DFT results

formula	symmetry	system	theory	remark	result
Mg4IrPdIn2	P-6m2, no. 187	(11-20) facet, 6.9 Å thick	DFT-LDA	doubtful: it includes the strain energy of another functional's geometry	surface formation energy 1.27 J/m2
Y8ZnP3Te4	R-3m, no. 166	-	HISS	-	electronic density of states near the Fermi level (within about 0.4 eV) 0.309 states/eV per atom
YScAg4	P4/mmm, no. 123	-	r²SCAN	-	electronic density of states near the Fermi level (within about 0.4 eV) 0.403 states/eV per atom
Fe4Pt3Ni	P4/mmm, no. 123	(110) facet, 5.6 Å thick	GGA-PBEsol	-	surface formation energy 2.53 J/m2
PdSe6Br2	P-1, no. 2	Te at the Br position, 1 of 6 replaced	r2SCAN+D3(BJ)	-	unit-cell parameter a 4.373 Å; lattice parameter b 7.582 Å; lattice constant c 8.000 Å; avg. dopant–NN distance 2.585 Å; volumetric strain based on volume per atom -0.358 %
Ba2Ag2S2Se	P-1, no. 2	-	r2SCAN+D4	-	calculated width of the largest electronic gap close to E_F 1.419 eV; calculated energy separation between the highest filled and lowest empty states 1.419 eV
Ti4Ir2Co	R-3m	(0001) surface, 13.8 Å film	r²SCAN	-	surface formation energy 1.51 J/m2
TiMo3S7Se	Pm, no. 6	-	HSE06+D3(BJ)	-	electronic density of states near the Fermi level (within about 0.4 eV) 0.180 states/eV per atom
Sn3GeSe4	P2/c	(010) surface, 16.6 Å film	GGA-PBEsol	-	average distance from each atom to its closest neighbor 2.731 Å; height difference between the highest and lowest nuclei in the film 14.47 Å; shortest interatomic contact 2.587 Å
Cu14ZnIn	P4/mmm, no. 123	neutral missing Cu atom (site 1 of 5), 32-site supercell, all Δμ = 0 relative to the elemental phases	HSE	doubtful: it includes the strain energy of another functional's geometry	ΔE_f 1.06 eV
WCrO4	Cmmm, no. 65	-	GGA-PBEsol	not the ground state	V/N 10.4 Å³ per atom
Sr2Pb	Pnma, no. 62	(001) facet, 10.1 Å thick	DFT-LDA	-	EA 1.72 eV
In7GaTe3Se5	P3m1, no. 156	neutral missing In atom (site 1 of 7), 48-site supercell, all Δμ = 0 relative to the elemental phases	SOGGA11	doubtful: it includes the strain energy of another functional's geometry	ΔE_f 2.64 eV
LuNiAl2	Cmcm, no. 63	(001) facet, 16.9 Å thick	r²SCAN	-	electronic density of states near the Fermi level (within about 0.2 eV) 0.480 states/eV per atom
MgAl2O4 spinel	-	Pt at the Mg position, 1 of 8 replaced	r²SCAN	doubtful	maximum spin magnetic moment on a single atom 1.122 μB
ordered K0.4Li0.6Br	C2/m, no. 12	(010) facet, 8.4 Å thick	SCAN+rVV10	-	EA 1.64 eV